DFT results

| formula | space group | system | theory | γ_surf [J m-2] |
|---|---|---|---|---|
| Pb2AuI7 | P-1 | (010) surface | r2SCAN+rVV10 | 0.2 |
| La3AuO(221) surface | Pm-3m, cubic | - | r2SCAN+rVV10 | 0.9 |
| Sc3AsTe3(110) surface | I4132, cubic | - | r2SCAN+rVV10 | 0.7 |
| TiV2C2 | Immm | (011) surface | GGA-PBEsol | 2.9 |
| HoNi5Ga7(010) surface | Imm2, orthorhombic | spin polarization neglected | r2SCAN meta-GGA | 1.4 |
| BaNd2S4(101) surface | Pnma, orthorhombic | - | r2SCAN+rVV10 | 0.8 |
| Cu2SeCl(100) surface | I-42d, tetragonal | - | r2SCAN+rVV10 | 0.4 |
| TaIr5Al4(001) surface | P4/mmm, tetragonal | - | r2SCAN+rVV10 | 3.0 |
| Co2Ir(201) surface | Cm, monoclinic | - | r2SCAN+rVV10 | 2.9 |
| Sc4As2O(110) surface | I4/mmm, tetragonal | - | r2SCAN+rVV10 | 1.2 |
| Ti3SnO(100) surface | Pm-3m, cubic | - | r2SCAN meta-GGA | 1.3 |
| Y3In5(111) surface | Cmcm, orthorhombic | - | r2SCAN meta-GGA | 0.9 |